{"formula": "hydroxyl-terminated wurtzite ZnO(0001) with bridging OH at a surface density of 5.6 nm⁻²", "case": "surface O atom (bonded to H and Zn, and to In of the adsorbate; donating an H bond to O; 0.5 Å above the adsorbate-free surface's top heavy atom) beside the adsorbed product of the step O-H* + InEt3 → O-InEt2* + C2H6, coverage 0.92 per nm²", "xc": "r2SCAN ΔSCF on r2SCAN+rVV10 geometries", "remark": "its lab check passed, but had no case like this; the slab has an unscreened polarization field; the product may have lower forms", "core-hole screening contribution to the O 1s BE shift relative to the substrate signal [eV]": 0.95}